- MgPt7 in #225: DFT (r2SCAN) theoretical energy gap including spin-orbit interaction 0.00 eV
- Mg2In3Sn3 in #47: DFT (r2SCAN) theoretical energy gap including spin-orbit interaction 0.00 eV
- YRhSn3 in #107: DFT (r2SCAN) theoretical energy gap including spin-orbit interaction 0.00 eV
- Ta3V3Rh2 in #25: DFT (r2SCAN) theoretical energy gap including spin-orbit interaction 0.00 eV
- YPt3Ge in #99: DFT (r2SCAN) theoretical energy gap including spin-orbit interaction 0.00 eV
- MgSn3 in #194: DFT (r2SCAN) theoretical energy gap including spin-orbit interaction 0.00 eV
- NiTeSe in #156: hybrid DFT (HSE06) theoretical energy gap including spin-orbit interaction 0.00 eV
- MgRuSn in #107: DFT (r2SCAN) theoretical energy gap including spin-orbit interaction 0.00 eV
- Mg3Au2Ga in #71: DFT (r2SCAN) theoretical energy gap including spin-orbit interaction 0.00 eV
- Cs2Au2Si in #15: DFT (r2SCAN) theoretical energy gap including spin-orbit interaction 0.00 eV
- TlNp2Br8 in #2: r2SCAN+rVV10 theoretical energy gap including spin-orbit interaction 0.00 eV
- Ba2AuHfSe5 in #36: hybrid DFT (HSE06) theoretical energy gap including spin-orbit interaction 0.00 eV
- Sc2Au in #62: DFT (r2SCAN) theoretical energy gap including spin-orbit interaction 0.00 eV
- Ta4MnSi in #124: DFT (r2SCAN) theoretical energy gap including spin-orbit interaction 0.00 eV
- Ce12Re5C15 in #189: DFT (r2SCAN) theoretical energy gap including spin-orbit interaction 0.00 eV
- Ta3AsSe3 in #176: DFT (r2SCAN) theoretical energy gap including spin-orbit interaction 0.00 eV